Simulation summary

r²SCAN predicts that a Ga atom (bonded to 5 O; 2.23 Å from the defect) at an O vacancy holding one H (charge -1; as H on metal; the missing O was bonded to 1 In, 1 Ga and 2 Zn; nearest metals Zn at 1.6 Å, Zn at 1.9 Å, Ga at 2.2 Å, In at 2.6 Å and Ga at 3.0 Å) in amorphous InGaZnO4 cooled from the melt at 3 K/ps (remark: not checked against measurements; a learned potential made the glass; metals trap two of the electrons, and in HSE06 such forms are almost never as stable as charge +1; without the cell's charged background, about 0.2 eV higher per unit of positive charge; with the core hole its sign may differ) has an initial-state contribution to the Ga 1s binding energy shift from the average over Ga atoms in the defect-free film of 0.61 eV and an initial-state Ga 1s core-level binding energy shift relative to the same atom in the defect-free structure of 0.38 eV.